Calculated properties

At the PBEsol level, a neutral Pd vacancy (site 3 of 5) in Pd12CuSn3 (P4/mmm) (32-atom cell, from the pure elements) shows a defect formation energy of 1.18 eV.

At the PET-OMAD-S+D3(BJ) (machine-learned potential) level, Si5C3 (I-42m, tetragonal) shows a bulk modulus of 171 GPa.

According to PBEsol, Cr3PtAu4 (Cmmm) (remark: not the ground state; doubtful: it relaxed to a cell whose proportions differ from the given one's by over 8%) has an energy of mixing from Cr3Pt5 and Cr3Au5 in the Cmmm structure of 65.97 meV/atom, a Poisson's ratio (Hill average) of 0.379, a longitudinal speed of sound in a polycrystal of 3.697 km/s, a transverse speed of sound in a polycrystal of 1.634 km/s and an elastic Debye temperature of 218.2 K.

At the r2SCAN level, Sn3Sb4 (C2/m, monoclinic) shows a density of states within about 0.4 eV of the Fermi level of 0.352 states/eV per atom.

At the PBEsol level, Zn substituting for Cd (site 1 of 2) in Cd2HgTe3 (Pmn21) (1 in 8) shows a computed gap between filled and empty levels of 0.092 eV.

According to r2SCAN, a neutral Mg-on-In antisite (next to 1 Al, 4 In and 7 Mg) in Mg5In6Al (Immm, orthorhombic) (36 atoms per supercell) has a mean outward shift of the defect site's first shell of neighbours of -0.016 Å and a largest shift of a host atom of 0.108 Å.

According to BLYP, a (001) film of SrNi2In2 (thickness ≈ 10 Å, indices referred to the ordered cell) has a computed band gap of 0.00 eV.

At the BEEF-vdW level, the (010) surface of Mn (Cmcm) (13.7 Å film) (remark: doubtful: it includes the strain energy of another functional's geometry) shows a surface energy of 3.29 J/m2.

According to BEEF-vdW, a sheet of TiMoS4 (Cm, monoclinic) (1L nanosheet) has an energy of formation of -0.97 eV/atom.

At the r2SCAN level, substitutional Ge on the P site in InGa3P2As2 (P-4m2, tetragonal) (on 1 of 8 sublattice sites) shows a computed widest gap near the Fermi level of 0.901 eV and a computed gap between filled and empty levels of 0.000 eV.

According to PBEsol+DMFT, the (100) surface plane of Sr2CuGe2O7 (P-421m, tetragonal) (film thickness 12.4 Å) has a largest lasting moment of a d shell in the paramagnet of 0.945 μB and a largest instantaneous moment of a d shell of 0.984 μB.

According to MS-PBEl, substitutional Pb on the Sn site in wurtzite-stannite Ag2HgSnSe4 (on 1 of 4 sublattice sites) has a computed gap between filled and empty levels of 0.025 eV.

According to r2SCAN, the neutral F vacancy (site 3 of 3) in PdGaF6 (P-1, triclinic) (32 atoms per supercell) (remark: doubtful: the result may have an error that comes from the set-up or the analysis) has a mean outward shift of the defect site's first shell of neighbours of 0.247 Å.

According to r²SCAN-L, Re substituting for Mo in TaMoSi (P-62m) (1 in 9) has a density of states within about 0.4 eV of the Fermi level of 0.325 states/eV per atom.

At the PBEsol level, substitutional Sb on the Se site (next to 2 Mn) in CsGdMnSe3 (Cmcm, orthorhombic) (on 1 of 18 sublattice sites) (remark: not the ground state) shows a net spin moment of the cell of 71 μB and a largest spin moment on one atom of 7.018 μB.

According to OFR2, Ti2RuFe2IrZnGa (I212121) has a density of states within about 0.4 eV of the Fermi level of 0.795 states/eV per atom, a spin polarisation near the Fermi level of -56.57 % and a largest spin moment on one atom of 1.445 μB.

At the v2-sregTM level, Ba3Mg4Au4 (Immm) shows a density of states within about 0.4 eV of the Fermi level of 0.560 states/eV per atom.

At the HSE03 level, the (110) surface plane of Zr8N2O3 (C2/m, monoclinic) (film thickness 16.4 Å) (remark: doubtful: it includes the strain energy of another functional's geometry) shows a surface energy of 2.07 J/m2.

At the PBEsol level, the (100) surface plane of Pb5SSe2Te2 (I4mm, tetragonal) (film thickness 9.3 Å) shows an electron affinity of 3.86 eV.

According to HSE06, substitutional P on the S site (site 4 of 4) in Zr2CoS4 (Cm, monoclinic) (with 25% phosphorus) has a net spin moment of the cell of 2.016 μB and a largest spin moment on one atom of 1.984 μB.

At the HSE06 level, the neutral Sn vacancy in Zr4GaSnN2 (P-6m2, hexagonal) (32 atoms per supercell) shows a density of states within about 0.4 eV of the Fermi level of 0.355 states/eV per atom.

At the r2SCAN level, a (001) film of BaAuGa2 (about 14 Å thick, orientation given in the ordered crystal's axes, with indium in place of the outermost gallium) shows a computed band gap of 0.00 eV.

At the HSE06 level, the neutral Sn vacancy (site 2 of 2) in a sheet of NbSn3S8 (36 atoms per supercell) shows a work function of 6.86 eV.

At the HSE06 level, NaBeP (P63/mmc, hexagonal) shows a computed widest gap near the Fermi level of 2.265 eV and a computed gap between filled and empty levels of 2.265 eV.

At the PBEsol level, the (010) surface of FeCo5Al6 (Cmmm) (12.0 Å film) shows a density of states within about 0.2 eV of the Fermi level of 0.749 states/eV per atom.

According to PBEsol, BaSr3Si8 (P-3m1, trigonal) has an elastic constant C33 of 70.93 GPa, an elastic constant C44 of 49.48 GPa, an energy of mixing from BaSi2 and SrSi2 in the P-3m1 structure of 2.394 meV/atom, a Poisson's ratio (Hill average) of 0.232, a longitudinal speed of sound in a polycrystal of 5.433 km/s and a transverse speed of sound in a polycrystal of 3.208 km/s.

According to r2SCAN, the (110) surface plane of Ta2Nb5 (I4/mmm, tetragonal) (film thickness 6.9 Å) has a surface energy of 2.33 J/m2.

At the LDA level, substitutional Ni on the Rh site in NaRhSe2 (R-3m, rhombohedral) (on 1 of 7 sublattice sites) (remark: doubtful: it includes the strain energy of another functional's geometry) shows a substitution energy of 0.83 eV.

At the r2SCAN level, the neutral Mo vacancy in ZrMoAl6 (P4/mmm, tetragonal) (32 atoms per supercell) shows a density of states within about 0.4 eV of the Fermi level of 0.259 states/eV per atom.

According to optPBE-vdW, the (0001) surface plane of Mg8Ag6Sn (R-3, rhombohedral) (film thickness 11.2 Å) has a work function of 3.49 eV.

According to GW (G0W0 from HSE06), RbNaCuP (P21/m) has a computed band gap of 1.70 eV.

According to HSE06, the (100) surface of MgTe (P42/mnm) (3.9 Å film) has an electron affinity of 2.67 eV.